Computed values

According to DFT (LDA), La3Mo2WN6 (space group C2/m) (remark: doubtful: it includes the strain energy of another functional's geometry) has a formation enthalpy of -1.36 eV atom⁻¹.
According to SCAN, H4MnO2Cl2 (space group C2/m) (remark: not the ground state; doubtful: it includes the strain energy of another functional's geometry) has a formation enthalpy of -1.26 eV atom⁻¹. In experiments on it, the formation enthalpy is -261 kcal/mol, or -1.258 eV/atom (298 K).
According to MACE-MPA-0 (machine-learned potential), MnFe3Te4 (space group P-43m) (remark: not the ground state) has a formation enthalpy of 0.07 eV atom⁻¹.
According to hybrid DFT (HSE06), SrAu3Ga (space group P4/nmm) (remark: doubtful: it includes the strain energy of another functional's geometry) has a formation enthalpy of -0.55 eV atom⁻¹.